Calculated properties

Ag/Ag(100) at 230 K and 0.05 ML/s
functional: VASP (PBE)
migration barrier over a descending step: 0.585 eV
log₁₀(N_isl/cm⁻²): 12.88
exposed seed fraction at a nominal coverage of 1 ML: 30.3 %
proportion of atoms entering the seed by place exchange: 0.0 %

Co2La2GeSi(001) slab (P4/nmm), without spin polarization
functional: r2SCAN
WF: 2.24 eV

MnCr(110) slab (Pm-3m)
functional: r2SCAN+rVV10
γ_surf: 1.86 J m-2

LiCrGeO4 (Pmc21)
functional: r2SCAN+U
formation energy per atom: -2.20 eV per atom